Computed values

When Ga_Sn (site 5 of 7) in Ni6Sn7Bi [Pm, #6] (1-in-14 replacement) is calculated with DFT (r2SCAN), the ΔE_sub is 0.02 eV.
We ran PET-OMat-S (machine-learned potential) on Zr2CoSi2 [C2/m, #12] and found that its atomic volume is 16.1 Å3/atom.
We ran HSE12s on a Na2Li2NpO5(010) slab [Cm, #8] (slab thickness = 9.0 Å) and found that its magnetic moment per atom is 0.10 Bohr magnetons per atom.
When TbB2 [P6/mmm] is calculated with BLYP+U+SOC, the magnetic moment per atom is 2.07 Bohr magnetons per atom.
When Mn_Co (next to 6 Ge and 3 Hf) in HfCoGe [P-62c, #190] (1-in-12 replacement) is calculated with DFT (PBEsol), the density of electronic states g(E) within roughly 0.4 eV on either side of the Fermi level is 0.462 states/eV per atom, the spin polarization ratio near the Fermi energy is -5.34 % and the maximum atom-resolved spin moment is 1.129 μB.
When a neutral Ag interstitial in Ag2FeSiS4 [Pc] (32-atom cell) is calculated with DFT (PBEsol), the density of electronic states g(E) within roughly 0.4 eV on either side of the Fermi level is 0.316 states/eV per atom, the spin polarization ratio near the Fermi energy is -96.25 %, the total spin moment per cell is 15 μB and the maximum atom-resolved spin moment is 2.954 μB.
When Cd substituting for Cu in CuInTe2 [Pmn21] (1 in 8) is calculated with r2SCAN+D3(BJ)-ATM, the calculated occupied-unoccupied gap is 0.000 eV.
When V_Zr^{0} in Zr2CS MAX phase (32-atom cell, chemical potentials of the pure elements) is calculated with DFT (PBEsol), the defect formation enthalpy ΔHf is 5.16 eV.
We ran r2SCAN+SOC on Cd substituting for Zr in ZrTe [P-6m2] (1 in 18) and found that its density of electronic states g(E) within roughly 0.4 eV on either side of the Fermi level is 0.332 states/eV per atom.
We ran DFT (r2SCAN) on a TaRu2(001) slab [I4_1/amd, #141] (slab thickness = 6.0 Å) and found that its vacuum work function is 4.94 eV.
We ran SevenNet-0 (machine-learned potential) on Ga substituting for Nb (site 1 of 3) in Nb5Si3 [Fmmm] (1 in 20) and found that its ΔE_sub is 1.62 eV.
We ran vdW-DF3-opt1 on an ordered Hg0.2Zn0.8S0.4Te0.6(010) slab [Cm, #8] (slab thickness = 6.2 Å) and found that its IP is 5.55 eV.
We ran hybrid DFT (HSE06) on a NiGe(001) slab [P4/nmm, #129] (slab thickness = 9.6 Å) (remark: doubtful) and found that its density of electronic states g(E) within roughly 0.2 eV on either side of the Fermi level is 0.448 states/eV per atom.
When LaCr6S8 [R-3, #148] is calculated with DFT-LDA, the density of electronic states g(E) within roughly 0.4 eV on either side of the Fermi level is 0.527 states/eV per atom.
We ran DFT (r2SCAN) on the (100) surface of CsRb2MgBr5 [Immm] (7.9 Å film) and found that its IP is 5.33 eV.
We ran hybrid DFT (HSE06) on a (010)-oriented film of IrCo (~8 Å thick ({0001} of the parent hexagonal lattice)) and found that its magnetic moment per atom is 1.41 Bohr magnetons per atom.
We ran PBEsol+D3 on an ordered AgTe0.5S1.5(010) slab [Cc, #9] (slab thickness = 17.0 Å) (remark: doubtful: it includes the strain energy of another functional's geometry) and found that its γ_surf is 0.54 J/m2.
When a NaCa3Bi2H(010) slab [Immm, #71] (slab thickness = 9.4 Å) is calculated with DFT (PBEsol), the γ_surf is 0.68 J/m2.
We ran DFT (PBEsol) on Hg substituting for Al in AlNbO4 [I41md] (1 in 6) and found that its ΔE_sub is 8.84 eV.
We ran PBEsol+SOC on UOS [P4/nmm, #129] (remark: doubtful) and found that its density of electronic states g(E) within roughly 0.4 eV on either side of the Fermi level is 1.626 states/eV per atom.
We ran hybrid DFT (HSE06) on Sn_Sb (site 3 of 3) in Ga2AlAsSb2 [P2, #3] (1-in-8 replacement) (remark: doubtful) and found that its calculated maximum gap around the Fermi energy is 0.498 eV, its total spin moment per cell is 0.000 μB and its maximum atom-resolved spin moment is 0.000 μB.
When α-P3N5 [C2/c] is calculated with hybrid DFT (HSE06), the cell length a is 8.123 Å, the unit-cell parameter b is 5.864 Å and the unit-cell edge length c is 9.171 Å.
We ran DFT (r2SCAN) on an Au2Cu2Sn(100) slab [P4/mbm, #127] (slab thickness = 3.5 Å) and found that its γ_surf is 1.01 J/m2.
When an In6Ga2Bi(110) slab [C2/m, #12] (slab thickness = 8.5 Å) is calculated with HISS+SOC, the calculated bandgap is 0.00 eV.
We ran N12 on an ordered Ga0.5Al0.5Bi(11-20) slab [R3m, #160] (slab thickness = 4.5 Å) and found that its calculated Eg^dir is 1.167 eV.
When Pb_Ga in ordered In0.5Ga0.5As0.5Sb0.5 [P-4m2, #115] (25% Pb doping) is calculated with DFT (PBEsol), the calculated occupied-unoccupied gap is 0.000 eV.
We ran DFT-LDA on the (001) surface of NiTi [P21/m] (13.9 Å film) and found that its vacuum work function is 4.13 eV.
When As_Ni in Ba3NiO4 [R-3c, #167] (1-in-4 replacement) is calculated with DFT (r2SCAN), the calculated maximum gap around the Fermi energy is 1.104 eV and the calculated occupied-unoccupied gap is 0.000 eV.
When theta-Al2Cu is calculated with vdW-DF2, the density of electronic states g(E) within roughly 0.4 eV on either side of the Fermi level is 0.334 states/eV per atom.
When N_i^{0} in CrAu3 [I4/mmm, #139] (32-site supercell) is calculated with DFT (PBEsol), the density of electronic states g(E) within roughly 0.4 eV on either side of the Fermi level is 0.395 states/eV per atom, the spin polarization ratio near the Fermi energy is -2.37 %, the total spin moment per cell is 2.658 μB and the maximum atom-resolved spin moment is 3.570 μB.
When Si substituting for P in CsGaP [Immm] (1 in 10) is calculated with HSE03, the density of electronic states g(E) within roughly 0.4 eV on either side of the Fermi level is 0.193 states/eV per atom.
We ran DFT (r2SCAN) on V_Y^{0} in ordered YSc0.5Ga0.5N2 [C2/m, #12] (32-atom cell, chemical potentials of the pure elements) and found that its defect formation enthalpy ΔHf is 8.22 eV.